crystal & symmetry & case & method & remark & greatest island width divided by narrowest island width & total A-step length normalized to the island perimeter [%] & B-step fraction of the island perimeter [%] & ratio of total open [11$\bar{2}$] step length to island perimeter, L$_{open}$/L$_{tot}$ [%] \\
\hline
Pt & Fm-3m & large monolayer island on the (111) surface, unreconstructed, Wulff shape at 0 K from the A step (close-packed, with a square microfacet), the B step (close-packed, with a triangular microfacet) and the open step along [11-2] & LDA on rescaled PBEsol geometries & the same calculation in r2SCAN+rVV10 missed its lab check & 1.15 & 31 & 69 & 0.0 \\